| compound | space group | theory | result |
|---|---|---|---|
| AlSiP3 | Pnma | r2SCAN | Al-projected mean phonon frequency 256 cm⁻¹; Si-projected mean phonon frequency 355 cm⁻¹; P-projected mean phonon frequency 310 cm⁻¹ |
| Sr2CuCrO3S | P4/nmm | r2SCAN | Sr-projected mean phonon frequency 143 cm⁻¹; Cu-projected mean phonon frequency 93 cm⁻¹; Cr-projected mean phonon frequency 309 cm⁻¹; O-projected mean phonon frequency 391 cm⁻¹; S-projected mean phonon frequency 227 cm⁻¹ |
| orthorhombic P2S3 | Pmn2_1 | r2SCAN+rVV10 | P-projected mean phonon frequency 302 cm⁻¹; S-projected mean phonon frequency 245 cm⁻¹ |
| triclinic ZnIn2Te2Se2 | P1 | r2SCAN+rVV10 | Zn-projected mean phonon frequency 138 cm⁻¹; In-projected mean phonon frequency 121 cm⁻¹; Te-projected mean phonon frequency 108 cm⁻¹; Se-projected mean phonon frequency 142 cm⁻¹ |
| orthorhombic sodium lead iodide Na2PbI4 | Cmmm | r2SCAN+rVV10 | Na-projected mean phonon frequency 128 cm⁻¹; Pb-projected mean phonon frequency 61 cm⁻¹; I-projected mean phonon frequency 65 cm⁻¹ |
| tetragonal YPS4 | I4_1/acd | r2SCAN | Y-projected mean phonon frequency 126 cm⁻¹; P-projected mean phonon frequency 421 cm⁻¹; S-projected mean phonon frequency 246 cm⁻¹ |
| 6H-Ba3ZnSb2O9 | - | r2SCAN | Ba-projected mean phonon frequency 97 cm⁻¹; Zn-projected mean phonon frequency 164 cm⁻¹; Sb-projected mean phonon frequency 242 cm⁻¹; O-projected mean phonon frequency 389 cm⁻¹ |
| monoclinic cobalt iron fluoride CoFeF4 | P2_1/c | r2SCAN+U | Co-projected mean phonon frequency 220 cm⁻¹; Fe-projected mean phonon frequency 217 cm⁻¹; F-projected mean phonon frequency 288 cm⁻¹ |
| trigonal barium calcium magnesium silicide BaCaMg2Si2 | P-3m1 | r2SCAN | Ba-projected mean phonon frequency 74 cm⁻¹; Ca-projected mean phonon frequency 167 cm⁻¹; Mg-projected mean phonon frequency 214 cm⁻¹; Si-projected mean phonon frequency 204 cm⁻¹ |
| monoclinic silver iridium chloride AgIrCl6 | C2 | r2SCAN+rVV10 | Ag-projected mean phonon frequency 108 cm⁻¹; Ir-projected mean phonon frequency 144 cm⁻¹; Cl-projected mean phonon frequency 194 cm⁻¹ |
| monoclinic Sr3Si2P4 | C2/c | r2SCAN+rVV10 | Sr-projected mean phonon frequency 113 cm⁻¹; Si-projected mean phonon frequency 335 cm⁻¹; P-projected mean phonon frequency 252 cm⁻¹ |
| orthorhombic strontium gallium sulfide SrGa2S4 | Cccm | r2SCAN | Sr-projected mean phonon frequency 100 cm⁻¹; Ga-projected mean phonon frequency 184 cm⁻¹; S-projected mean phonon frequency 248 cm⁻¹ |
| orthorhombic Cu2SnSeS2 | Cmc2_1 | r2SCAN | Cu-projected mean phonon frequency 112 cm⁻¹; Sn-projected mean phonon frequency 132 cm⁻¹; Se-projected mean phonon frequency 144 cm⁻¹; S-projected mean phonon frequency 259 cm⁻¹ |
| MgNi2O4 | I41/amd | r2SCAN+U | Mg-projected mean phonon frequency 346 cm⁻¹; Ni-projected mean phonon frequency 307 cm⁻¹; O-projected mean phonon frequency 463 cm⁻¹ |
| monoclinic cesium rubidium protactinium selenide Cs2RbPaSe4 | P2/m | r2SCAN+rVV10 | Cs-projected mean phonon frequency 53 cm⁻¹; Rb-projected mean phonon frequency 90 cm⁻¹; Pa-projected mean phonon frequency 109 cm⁻¹; Se-projected mean phonon frequency 120 cm⁻¹ |
| Y(SeO4)F | C2/m | r2SCAN | Y-projected mean phonon frequency 188 cm⁻¹; Se-projected mean phonon frequency 351 cm⁻¹; O-projected mean phonon frequency 448 cm⁻¹; F-projected mean phonon frequency 283 cm⁻¹ |